First-principles data

According to r²SCAN, triclinic Cd4 Ge1 P7 Sr6 (P1) (intermediate pair configuration) has a d_min(Ge–Ge) of 4.302 angstrom.